Calculated properties

Task: estimate the PBE0@PBE result for the (112̄0) face of ordered CaCl₁.₅Br₀.₅ (No. 187) (4.7 Å slab).
Answer: conduction band minimum below the vacuum level 1.35 eV

Q: What does rev-vdW-DF2 give for a two-dimensional crystal of α-SnO (3-layer-thick film)?
A: The conduction band minimum below the vacuum level is 3.82 eV.
In the lab, SnO (P4/nmm) shows an electron affinity of 3.8 eV (printed film about 4 nm thick, UPS).